Calculations on cubic Ba6N2AsP in Fm-3m, #225 with PET-OMAD-S+D3(BJ) (machine-learned potential) (remark: doubtful: the cell and its end members may not have kept one structure) yield a Ba3NAs–Ba3NP mixing energy (Pm-3m endmembers as reference) of 0.198 meV atom⁻¹.